When Cs2ThI6 (Fm-3m) is calculated with MS-B86bl, the calculated E_gap is 3.5 eV. When Pt7Ni5 (Pmm2) (+2% biaxial strain in the (010) plane) is calculated with PBEsol+DMFT, the maximum PM-phase persistent d-shell moment is 0.557 μ_B, the largest instantaneous d-shell magnetic moment is 1.062 μ_B and the QP mass enhancement is 1.837. When cubic Mg2Ge (on the lattice of Mg2Si) is calculated with PBEsol (remark: without LO-TO splitting), the maximum zone-center phonon frequency (no LO-TO splitting) is 260 cm^-1. We ran rMS-RPBEl on FePt6Hg (P4/mmm) (on the lattice of FePt6Zn) and found that its D(E) averaged from about 0.2 eV below to about 0.2 eV above EF is 0.709 states/eV per atom, its spin polarization near the Fermi level is 3.01 % and its maximum local spin moment is 3.339 μ_B. We ran r2SCAN on TiCu3 (Pm-3m) and found that its formation enthalpy is 0.1 eV atom⁻¹. When Sc3Ni2Cu (P-3m1) (-2.4% biaxial strain in the (0001) plane) is calculated with HISS, the calculated E_gap is 0.0 eV. We ran AM05 on Fe2TlTe3 (Cmcm) (spins up-up-down-down) and found that its net magnetic moment μ is 0.0 μB/atom. When YBiO4 (I41/amd) (-0.8% biaxial strain in the (001) plane) is calculated with PET-OMat-S (machine-learned potential), the E_strain is 1.115 meV atom⁻¹ and the direction-averaged in-plane stress σip (positive for tension) is -1.405 GPa.